rev-vdW-DF2 gives tetragonal PdNiPt$_{8}$ [P4/m] a DOS within ~0.2 eV of E$_{F}$ of 1.723 states/eV per atom, a DOS spin polarization near E$_{F}$ of -15.56 % and a largest atomic spin magnetic moment of 0.660 Bohr magnetons.
GGA-PBEsol predicts that tetragonal Pd$_{3}$Sc$_{2}$Y [P4/mmm] has a ρλ perpendicular to the c-axis of 8.839 10⁻¹⁶ Ω m², a ρλ product along [001] of 9.152 10⁻¹⁶ Ω m², a ν$_{VRH}$ of 0.349, a speed of sound (longitudinal, polycrystalline) of 4.708 km/s, a polycrystalline transverse sound velocity of 2.265 km/s and a Debye temperature from elastic constants of 286.6 K.
LAK gives NbNi2Cu [I4/mmm] a DOS within ~0.2 eV of E$_{F}$ of 0.872 states/eV per atom and a Fermi-surface average of v$_{F}$ of 1.706 10⁵ m/s.
r²SCAN gives scheelite-type zirconium germanate (under biaxial strain of +1.5% in the (001) plane, other dimensions fixed) an E(ε) − E(0) of 8.527 meV atom⁻¹ and an average of the two in-plane principal stresses (tension taken as positive) of 8.415 GPa.
GGA-PBEsol predicts that cubic PdYP [F$\bar{4}$3m] has a directional harmonic mean hole mass ⟨1/m$_{h}$*⟩⁻¹ of 0.157 m_e, a G$_{H}$ of 35.69 GPa, a Young's modulus (Voigt–Reuss–Hill average) of 96.95 GPa, a C11 of 154.0 GPa and a C12 of 93.93 GPa.
GGA-PBEsol gives orthorhombic CoMn [Pmma] (remark: without LO-TO splitting) a maximum zone-center phonon frequency (no LO-TO splitting) of 322 1/cm.
LDA predicts that In2Si [C2/m] has a DOS within ~0.2 eV of E$_{F}$ of 0.383 states/eV per atom.
GGA-PBEsol gives MgHgZn2Se4 [R3m] (on the lattice of MgHgZn2S4) a computed E$_{g}$ of 0.65 eV.
GGA-PBEsol predicts that MoIr3 [P63/mmc] has a DOS within ~0.2 eV of E$_{F}$ of 0.580 states/eV per atom.
r²SCAN gives trigonal Ag$_{2}$Rh$_{3}$Sb [P$\bar{3}$m1] (-2.4% (0001) biaxial strain) a volume of 15.4 A^3/atom.
r²SCAN gives cubic IrNaTl$_{2}$F$_{6}$ [Fm$\bar{3}$m] a computed E$_{g}$ of 2.31 eV.
SevenNet-l3i5 (machine-learned potential) predicts that cubic Mn$_{8}$CN [Fm$\bar{3}$m] has a G$_{H}$ of 71.27 GPa, a Young's modulus (Voigt–Reuss–Hill average) of 180.7 GPa, a C11 of 311.3 GPa, a C12 of 38.45 GPa, a C44 of 44.70 GPa and a ν$_{VRH}$ of 0.267.